{"formula": "cubic rhenium trioxide", "case": "uniaxial strain ∥ [110]: -0.75%", "xc": "DFT (PBEsol)", "computed band gap [eV]": 0.00, "experiment": "unstrained ReO3 (Pm-3m): band gap 0 eV (metallic, no gap)"}